Computed values

Task: estimate the r2SCAN result for Sn substituting for Si at the (131) twin boundary in C54 TiSi2 (substituting for Si 2.7 Å from the boundary plane, one solute atom per 0.73 nm², with a the shortest axis and c the longest) (remark: not checked against measurements).
Answer: segregation energy relative to a substitutional site in bulk TiSi<sub>2</sub> (negative = favorable segregation) 0.05 eV

Q: What does r2SCAN give for Mg on Si's site next to vanadium (V, which isn't a vacancy) on Si's site in 4H-SiC (P63mc) (4H polytype, charge +1, Cs symmetry, local vibrational mode: the 4th highest of 4, mostly of atoms other than the defect's Mg, in a phonon gap)?
A: The fraction of the mode's kinetic energy on a C atom 2.15 Å from the defect's Mg atom is 0.17, the higher of the kinetic energy distribution (KED) fractions for the 2 carbon atoms 2.11 Å from the defect's magnesium is 0.12, the mode KE fraction on one C at 2.11 Å from defect Mg (lower of 2 values) is 0.10, the fraction of the mode's kinetic energy on a C atom 2.09 Å from the defect's Mg atom is 0.08, the kinetic energy fraction of the mode localized on a C atom near the defect is 0.07 and the fraction of the mode's kinetic energy localized on the defect's Mg atom is 0.02.

Task: estimate the PBEsol on HSE06 geometries result for Fe on Ga's site next to Li on Ga's site in wurtzite GaN (P63mc) (charge +1, spin 3, about Cs symmetry, nucleus: Ga with 4 N at 1.93 to 1.96 Å, 3.2 Å from the atom with the most spin, mean of 2 alike, the lower in isotropic coupling's size of 2 such) (remark: may be spin-contaminated; not a gapped ground state in this method).
Answer: ⁶⁹Ga quadrupole coupling constant 7.55 MHz and integrated spin magnetization in the atom's Voronoi volume 0.012 electrons

Q: What does PBEsol ΔSCF on HSE06+D3(BJ) geometries give for a Hf atom (bonded to 5 O at 1.96 to 2.16 Å; 2.2 Å from the defect's centre; 2.1 Å into the amorphous HfO2 from the interface) at an O vacancy (charge +2; 4.2 Å into the amorphous HfO2 from the interface) in a stack of monolayer WSe<sub>2</sub> capped with amorphous HfO<sub>2</sub> (remark: atoms' shifts narrowly missed their lab check; one small model of the interface; atoms move off their sites; the frozen core made Hf's shifts 21% too large in test molecules)?
A: The change in the same atom's Hf 4f binding energy on introducing the defect is 0.57 eV, the Hf 4f ΔBE, initial-state part (with defect minus without, same atom) is 0.58 eV and the contribution of final-state screening to the hafnium 4f XPS shift compared with the same atom without the defect is -0.01 eV.

Task: estimate the r²SCAN+rVV10 result for the band of the umbrella of CH3 bonded to C (2 modes per cell) at the reacting site after the step ZnEt2 → ZnEt* + Et* on bare rhodium (111) substrate (slab model with a cell area of 1.0 nm²) (remark: not checked against measurements; the product may have lower forms).
Answer: infrared intensity I<sub>⊥</sub> (per cell, field perpendicular to the surface plane) 3.3 km/mol

Q: What does HSE06 ΔSCF give for an O atom (bonded to 1 Al at 1.77 Å, 1 Hf at 2.10 Å and 1 Zr at 2.10 Å; 4.8 Å from the defect's centre; 0.1 Å into the orthorhombic Hf0.5Zr0.5O2 from the interface) at interstitial O (charge -2; 3.4 Å into the amorphous Al2O3 from the interface) in a stack of orthorhombic Hf<sub>0.5</sub>Zr<sub>0.5</sub>O<sub>2</sub>(100)/amorphous Al<sub>2</sub>O<sub>3</sub> stack (remark: atoms' shifts narrowly missed their lab check; one small model of the interface; the alloy is an ordered stand-in; includes a wider rearrangement of the stack; a lower structure may be missing)?
A: The O 1s binding-energy shift relative to the defect-free orthorhombic Hf<sub>0.5</sub>Zr<sub>0.5</sub>O<sub>2</sub> mean line is -0.35 eV.

Task: estimate the r²SCAN on HSE06 geometries result for the vacancy-silicon pair (V<sub>O</sub>–Si<sub>Y</sub>) in cubic yttrium sesquioxide (Ia-3) (charge 0, spin 1/2, on the Y site with 6 O at a mean 2.28 Å, about C1 symmetry, nucleus: Y with 5 O at 2.14 to 2.36 Å, 3.83 Å from the atom with the most spin) (remark: this charge is never the stable one).
Answer: integrated spin magnetization in the atom's Voronoi volume 0.044 electrons

Task: estimate the ωB97M-V//ωB97X-D3(BJ) result for the gas-phase oxidative addition Rh(EtCp)(CO) + CH3CH2I → Rh(C2H5)(EtCp)I(CO) (remark: this method missed its lab check on transition metals' reaction enthalpies).
Answer: enthalpy change from reactants to products at 298 K -196.2 kJ mol⁻¹, reaction free energy ΔG at 100 °C and 1 bar -122.9 kJ mol⁻¹, reaction free energy ΔG at 200 °C and 1 bar -102.7 kJ mol⁻¹, reaction free energy ΔG at 300 °C and 1 bar -82.5 kJ mol⁻¹ and reaction free energy ΔG at 400 °C and 1 bar -62.4 kJ mol⁻¹

Q: What does r2SCAN give for a Ga atom (neighbours O at 1.91, 1.92, 1.94 and 2.08 Å; H at 1.65 Å; nearest metal In at 3.15 Å; 1.65 Å from the defect) at an O vacancy holding one H (charge -1; as H on metal; the missing O was bonded to 1 In and 2 Ga; nearest metals Ga at 1.8 Å, Ga at 2.0 Å, In at 2.4 Å, Ga at 2.8 Å and In at 3.1 Å) in amorphous In-Ga-O with In:Ga = 2:1 (remark: not checked against measurements; a learned potential made the glass; it may ionize in a larger cell; metals trap two of the electrons, and in HSE06 such forms are almost never as stable as charge +1; without the cell's charged background, about 0.2 eV higher per unit of positive charge; with the core hole its sign may differ)?
A: The Ga 1s XPS binding energy shift (initial-state approximation) referenced to the mean of all Ga sites in the defect-free film is -0.04 eV and the Ga 1s binding energy shift without final-state effects, relative to the same atom in the absence of the defect is 0.30 eV.

Q: What does PBEsol at r²SCAN's lattice give for C on O's site next to Si on Hf's site in HfZrO4 (Pc) (polar orthorhombic phase, Hf and Zr in alternate (001) planes, charge +2, at a 4-fold site of O, C1 symmetry, local vibrational mode: the highest of 3) (remark: its lab check passed, but had no case like this)?
A: The harmonic vibrational frequency is 992 cm⁻¹.

Task: estimate the RPBE on rescaled rev-vdW-DF2 geometries result for Co/Si-terminated CoSi(100) with O in a subsurface interstitial position (most favorable subsurface site in the 2.15–4.3 Å depth range for the most weakly adsorbed atom at a coverage of 10.3 O atoms per nm² (8 per supercell), the rest left on the surface) (remark: the same calculation in rev-vdW-DF2 missed its lab check on pure metals; reference state: metastable, as a structure with a displaced host atom lies lower).
Answer: energy relative to adsorbed O 2.79 eV

Task: estimate the r²SCAN ΔSCF on r²SCAN+rVV10 geometries result for a surface O atom (bonded to Hf, and to O of the adsorbate; 0.1 Å below the adsorbate-free surface's top heavy atom) beside intact adsorbed RuO4 on clean m-HfO<sub>2</sub>(001) (surface coverage 0.95 nm⁻²) (remark: its lab check passed, but had no case like this; the surface is metastable, as it has a lower form; a bond of the surface opens; less sure, as electrons probably drifted into a level that the hole pulls down).
Answer: O 1s core-level binding energy (CLBE, from the surface's pre-adsorption vacuum level, aligned to one measured peak) 537.63 eV, O 1s CLS relative to the substrate component 1.58 eV and ΔBE_final(O 1s) vs. substrate peak 0.09 eV

Q: What does r²SCAN+rVV10 give for the antipolar Pbca phase of ZrO<sub>2</sub> (epitaxial constraint: polar phase (011), biaxial strain +3%, orientation chosen by lowest energy for this phase) (remark: not checked against measurements)?
A: The energy difference from the polar Pca2_1 film, E − E<sub>film</sub>(Pca2_1) is 8.6 meV per formula unit.

Task: estimate the r2SCAN result for aluminum at the Σ5 (310)[001] symmetric tilt grain boundary in bcc tungsten (W-site substitution at the site of greatest compression, GB area per solute 0.79 nm²) (remark: this method missed its lab check).
Answer: segregation energy relative to a substitutional site in bulk W (negative = favorable segregation) 0.14 eV

Q: What does RPBE + harmonic transition-state theory on rescaled rev-vdW-DF2 geometries and vibrations give for inward diffusion of N at γ-TiAl(110) terminated by Al (indices of the four-atom cell, the most weakly bound atom of an adsorbed layer of 4.4 N atoms/nm² (3 per cell), with the others left on the surface, from its most stable site on the surface to that up to 2.15 Å deep) (remark: not checked against measurements; the shallow and deep sites lie at nearly one depth)?
A: The log₁₀ rate constant (s⁻¹) at 200 °C is 3.7, the log₁₀ rate constant (s⁻¹) at 300 °C is 5.4 and the log₁₀ rate constant (s⁻¹) at 400 °C is 6.5.

Task: estimate the r²SCAN+rVV10 result for the ligand transfer F* + SiHCl(CH3)2 → Cl* + SiHF(CH3)2, which hands Cl to a top Li atom (originally bonded to 5 F) on (100) facet of LiF (in-plane supercell area: 1.18 nm2) (remark: not checked against measurements; the product has a lower form).
Answer: ΔE (separated reactants → separated products) 1.59 eV and product desorption energy 1.11 eV

Task: estimate the r2SCAN result for an In atom (with a share of the trapped electrons; neighbours O at 2.08, 2.30, 2.33, 2.39 and 2.41 Å; nearest metal In at 2.92 Å; 2.48 Å from the defect) at interstitial H (charge -1; as a hydroxyl; nearest metals In at 2.5 Å, In at 2.5 Å, In at 2.5 Å, Ga at 2.9 Å and Ga at 3.1 Å) in amorphous In-Ga-O with In:Ga = 1:2 (remark: a learned potential made the glass; metals trap two of the electrons, and in HSE06 such forms are almost never as stable as charge +1; includes a lasting rearrangement of the glass).
Answer: increase in s-electron count within the atomic sphere relative to the same atom without the defect 0.20

Q: What does HISS give for the oxygen-vacancy–sulfur complex near the interface of o-Hf<sub>0.5</sub>Zr<sub>0.5</sub>O<sub>2</sub>(100) grown on a-SiO<sub>2</sub> (in o-Hf<sub>0.5</sub>Zr<sub>0.5</sub>O<sub>2</sub>, 0.3 Å away from interface 1) (remark: one site in one model; not checked against measurements)?
A: The S binding energy at fixed charge state q = +2 (free-atom reference, positive = bound) is 1.19 eV, the S binding energy at fixed charge state q = +1 (free-atom reference, positive = bound) is 2.94 eV, the S binding energy at fixed charge state q = 0 (free-atom reference, positive = bound) is 3.91 eV, the S binding energy at fixed charge state q = -1 (free-atom reference, positive = bound) is 3.61 eV, the binding energy (positive if bound) relative to a free S atom (Fermi level at mid-gap of orthorhombic Hf0.5Zr0.5O2) is 1.27 eV and the binding energy (positive if bound) relative to a free S atom (Fermi level at the CBM of orthorhombic Hf0.5Zr0.5O2) is 2.96 eV.

Task: estimate the HSE06 (partly with r²SCAN force constants) + T-matrix and Boltzmann transport result for Zr on Al's site in wurtzite AlN (P63mc) (charge -1, 2 unpaired electrons, no free-carrier scattering, 1e20 defects/cm³, averaged over directions) (remark: the same calculation in r2SCAN missed its lab check on dopants that give free carriers; the defect's scattering is probably a little low; leaves out scattering by the defect's spin or reorientation; from a small supercell, whose images affect the defect strongly).
Answer: LTC at room temperature with the defect modelled solely by changes in interatomic force constants 154 W/mK

Q: What does r2SCAN give for an added Zn atom in a-Si:H (H content 10 at.%) (total charge 0, sample mean over the set of cells) (remark: a learned potential made the glass; a saddle is unconfirmed)?
A: The net spin moment at the migration saddle point is 0.0 Bohr magnetons, the minimum Zn–neighbour separation at the saddle point of the migration path is 2.35 angstrom and the strain energy of the amorphous host at the migration saddle point is 1.95 eV.

Task: estimate the r2SCAN result for cleavage on the (10-10) plane of Re (P63/mmc) (cut between atomic planes 1.59 Å apart) (remark: in r2SCAN the structure is unstable, or nearly so, even before it's strained).
Answer: unrelaxed E<sub>sep</sub> (opening δ = 1.05 Å) 3.629 J/m2, unrelaxed E<sub>sep</sub> (opening δ = 1.4 Å) 4.581 J/m2, unrelaxed E<sub>sep</sub> (opening δ = 1.9 Å) 5.492 J/m2, unrelaxed E<sub>sep</sub> (opening δ = 2.6 Å) 6.122 J/m2, unrelaxed E<sub>sep</sub> (opening δ = 3.6 Å) 6.430 J/m2 and unrelaxed W<sub>sep</sub> at large separation 6.525 J/m2

Task: estimate the r2SCAN result for an O atom (bonded to 1 Ga and 3 Zn; 3.16 Å from the defect) at an O vacancy with one H 2.4 Å away (charge -1; as H on metal; the missing O was bonded to 1 Ga and 2 Zn; the metals nearest to the vacant site are Zn at 1.5 Å, Ga at 1.6 Å, Zn at 1.6 Å, Zn at 3.5 Å and Ga at 3.6 Å) in amorphous InGaZnO4 of low density (5.24 g/cm³) (remark: such values missed their lab check; a learned potential made the glass; metals trap two of the electrons, and in HSE06 such forms are almost never as stable as charge +1).
Answer: C_Q(¹⁷O) -1.94 MHz and electric-field-gradient (EFG) asymmetry η 0.75

Task: estimate the r²SCAN ΔSCF on r²SCAN+rVV10 geometries result for a Nb atom (bonded to 5 F, and to Cu of the surface) of intact adsorbed NbF5 on bare Cu(111) slab (surface coverage 1.14 nm⁻²) (remark: not checked against measurements; less sure for a transition metal in a compound).
Answer: XPS chemical shift of Nb 3d5/2 vs. Nb bonded to 5 F in NbF<sub>5</sub>(g) (adsorbate-free surface work function added) -5.06 eV, initial-state Nb 3d5/2 binding energy shift (vs. Nb bound to 5 F in gaseous NbF<sub>5</sub>, work function of the adsorbate-free surface added) -0.27 eV and final-state (FS) term of the Nb 3d5/2 CLS (ref. Nb bound to 5 F in NbF<sub>5</sub> gas, adsorbate-free surface WF added) -4.79 eV

Task: estimate the ωB97M-V/C-PCM//B3LYP-D4 result for the aqueous cleavage of the Si-O bond of Si(CH=CH2)(CH3)2-OSiH3 (a cluster model of a silylated oxide or low-k film) by acid hydrolysis with H3O⁺ (3 additional explicit water molecules, 1 M etchant, direct pathway without adduct formation) (remark: this method missed its lab check; probably too high, as the hydronium must stay beside the bond).
Answer: ΔG‡ at 25 °C (maximum rise in G from the reactants or any prior minimum) 99.8 kJ mol⁻¹ and per-bond log10 TST rate (rate in s⁻¹) for 1 M etchant at T = 25 °C -4.7